{"compound": "FeCo3Pt3", "space_group": "Cm, #8", "method": "MACE-MPA-0 (machine-learned potential)", "formation energy from the elements [eV/atom]": -0.09}
{"compound": "In4PAs2Sb", "space_group": "I-4, #82", "method": "r2SCAN50", "calculated direct gap E_g,dir [eV]": 2.416, "median ħω of optical transitions [eV]": 6.149}
{"compound": "Y3Mn4Ge4", "space_group": "Immm, #71", "method": "DFT-PBEsol", "density of states within about 0.4 eV of the Fermi energy [states/eV per atom]": 0.843, "spin polarization near the Fermi level [%]": -26.97, "maximum local spin moment [Bohr magnetons]": 2.371}
{"compound": "Ti2PSb", "space_group": "P63/mmc, #194", "system": "ε_[11-20] = -1%, uniaxial", "method": "DFT-PBEsol", "R at 589 nm [%]": 42.12, "589 nm refractive index": 3.072, "imaginary refractive index (589 nm)": 2.156, "193 nm refractive index": 1.675, "imaginary refractive index (193 nm)": 2.418}
{"compound": "WPtS3Se", "space_group": "P3m1", "method": "vdW-DF3-opt2", "volume per atom [Å³ per atom]": 19.1}
{"compound": "TaV2Si6", "space_group": "C222", "method": "SG4", "volume per atom [Å³ per atom]": 13.1}
{"compound": "Mo5SSe4Te5", "space_group": "P3m1", "method": "r2SCAN+rVV10", "remark": "doubtful: the average over energy may be far from the value at the Fermi level itself, and can even change the other way", "density of states within about 0.4 eV of the Fermi energy [states/eV per atom]": 0.503}
{"compound": "B1 CaO", "system": "(110) in-plane biaxial strain of -3.6%", "method": "DFT-HSE06", "remark": "doubtful", "strain energy [meV atom⁻¹]": 29.70}
{"compound": "Ru2CoNi2Al3", "space_group": "R3m, #160", "system": "ε_[1-100] = +2%, uniaxial", "method": "HSEsol", "remark": "doubtful: the cells may be in different spin or electronic states, so their differences needn't come from the stated change", "density of states within about 0.2 eV of the Fermi energy [states/eV per atom]": 0.260, "spin polarization near the Fermi level [%]": -12.22, "maximum local spin moment [Bohr magnetons]": 2.347}
{"compound": "Sr2BiSbO6", "space_group": "R-3, #148", "method": "MS2", "median ħω of optical transitions [eV]": 6.876}
{"compound": "SrLi2Pt", "space_group": "Cmcm, #63", "method": "DFT-PBEsol", "density of states within about 0.2 eV of the Fermi energy [states/eV per atom]": 0.304, "modulus of rigidity (Hill average) [GPa]": 16.39, "VRH Young's modulus [GPa]": 42.35, "polycrystalline Poisson's ratio ν (Hill average)": 0.292, "longitudinal wave speed c_L in a polycrystal [km s⁻¹]": 3.156, "transverse elastic wave velocity in the polycrystal [km s⁻¹]": 1.711}
{"compound": "RuFe3Al4", "space_group": "P4/mmm, #123", "method": "DFT (LDA)", "net magnetization [μB/atom]": 0.27}
{"compound": "Cd2Hg2Zn4SeS7", "space_group": "Pm, #6", "system": "+1.5% shear deformation between [010] and [001]", "method": "M06-SX", "calculated energy gap [eV]": 1.84}
{"compound": "Cu4In3Sn3", "space_group": "P3m1, #156", "method": "DFT-r2SCAN", "volume per atom [Å³ per atom]": 20.1}
{"compound": "MnCo2Bi3S6", "space_group": "C2/m, #12", "method": "DFT-PBEsol", "net magnetization [μB/atom]": 0.18}
{"compound": "Mg2Hg4SSe5", "space_group": "P3m1", "system": "-1% biaxial strain in the (0001) plane", "method": "DFT-r2SCAN", "strain energy [meV atom⁻¹]": 1.500, "mean in-plane stress σ_∥ (positive = tensile) [GPa]": -0.837}